the reaction SiH3* → SiH2* + H* on Si-terminated NbSi2(10-12); rev-vdW-DF2 (remark: not checked against measurements); Δ$_r$E for separately adsorbed species -0.40 eV
dissociation of adsorbed CH$_2$C(N)CHO into adsorbed CH$_2$C(N)CO and H on Cu(111); optB88-vdW//rev-vdW-DF2 (remark: not checked against measurements); Δ$_r$E for separately adsorbed species 0.95 eV
SiF$_2$(ads) → SiF(ads) + F(ads) on Si-terminated tetragonal MoSi$_2$(112); RPBE//rev-vdW-DF2 (remark: not checked against measurements; the surface itself rearranges); Δ$_r$E for separately adsorbed species -0.19 eV
reaction Ru(Me-amd)2(CO)* → Ru(Me-amd)(CO)* + Me-amd* on Ru(10-15), Me-amd: N,N'-dimethylacetamidinate; r²SCAN+rVV10//rev-vdW-DF2 (remark: this method puts whole depositions too far uphill); Δ$_r$E for separately adsorbed species -0.75 eV